First-principles data

KRbGeI4 (space group Cmcm) was studied in DFT (PBEsol) (remark: doubtful: it relaxed to a cell whose proportions differ from the given one's by over 8%), where its directionally averaged hole effective mass (harmonic mean) equals 0.111 mₑ and its formation energy referenced to the I4/mmm phases of Rb2GeI4 and K2GeI4 equals 0.771 meV/atom.

Within DFT (PBEsol), CdZn5Se4S2 (space group P31m) is found to have a directionally averaged hole effective mass (harmonic mean) of 0.280 mₑ, a G_VRH of 26.56 GPa, an aggregate Young's modulus Y (VRH) of 70.24 GPa, an elastic stiffness coefficient c11 of 102.4 GPa, an elastic stiffness coefficient c12 of 51.09 GPa and an elastic stiffness coefficient c13 of 40.54 GPa.

Within DFT (PBEsol), the rubidium thallium cadmium selenide RbTlCdSe2 (space group C2/m) is found to have a directionally averaged hole effective mass (harmonic mean) of 0.972 mₑ, a G_VRH of 7.08 GPa, an aggregate Young's modulus Y (VRH) of 17.97 GPa, an isotropic Poisson ratio (VRH) of 0.270 and an aggregate compressional wave velocity V_P of 1.988 km/s.

Within vdW-DF-C09, a sheet of Hf2ZrS2Se4 (space group C2/m) (layer count 1) is found to have a directionally averaged hole effective mass (harmonic mean) of 0.188 mₑ.

Within r2SCAN+SOC, Fr2NbSeBr5 (space group I4mm) is found to have a directionally averaged hole effective mass (harmonic mean) of 1.981 mₑ.

In experiments on SiC (alpha, wurtzite, P63mc), the hole mass is 1 m_e (300 K). Within rVV10, SiC (space group R3m) is found to have a directionally averaged hole effective mass (harmonic mean) of 0.669 mₑ.

Within r2SCAN meta-GGA, SnC5Si2 (space group I-4) is found to have a directionally averaged hole effective mass (harmonic mean) of 0.430 mₑ, a G_VRH of 184.2 GPa, an aggregate Young's modulus Y (VRH) of 433.8 GPa, an elastic stiffness coefficient c11 of 402.2 GPa, an elastic stiffness coefficient c12 of 127.8 GPa and an elastic stiffness coefficient c13 of 136.0 GPa.

Within DFT (PBEsol), Ba2Sr2SeTe3 (space group Cmmm) is found to have a directionally averaged hole effective mass (harmonic mean) of 0.399 mₑ, a G_VRH of 20.70 GPa, an aggregate Young's modulus Y (VRH) of 52.01 GPa, a formation energy referenced to the Cmmm phases of Ba4SeTe3 and Sr4SeTe3 of 13.80 meV/atom, an isotropic Poisson ratio (VRH) of 0.256 and an aggregate compressional wave velocity V_P of 3.536 km/s.

Within r2SCAN meta-GGA, a sheet of FeWO4Cl (space group P4/nmm) (thickness of 2 layers) (remark: not the ground state; doubtful) is found to have a directionally averaged hole effective mass (harmonic mean) of 3.103 mₑ.

Al5AsSb4 (space group Imm2) was studied in r2SCAN meta-GGA, where its directionally averaged hole effective mass (harmonic mean) equals 0.312 mₑ.

A sheet of NbSe2IBr (space group P-1) (2 layers) was studied in r2SCAN+rVV10 (remark: doubtful), where its directionally averaged hole effective mass (harmonic mean) equals 1.756 mₑ.

CuSiAsS (space group R3m) was studied in r2SCAN+SOC, where its directionally averaged hole effective mass (harmonic mean) equals 0.384 mₑ.

Within PBEsol+D3(BJ), the calcium magnesium selenide Ca2MgSe3 (space group Immm) is found to have a directionally averaged hole effective mass (harmonic mean) of 0.406 mₑ.

Within DFT-LDA, Ga3Al2P4Sb (space group Cm) (remark: doubtful) is found to have a directionally averaged hole effective mass (harmonic mean) of 0.282 mₑ.

Within HSE06 hybrid DFT, MgLi2SiSe4 (space group I-42m) is found to have a directionally averaged hole effective mass (harmonic mean) of 1.160 mₑ.

double perovskite La2NiTiO6 was studied in r2SCAN+rVV10 (remark: doubtful), where its directionally averaged hole effective mass (harmonic mean) equals 0.930 mₑ.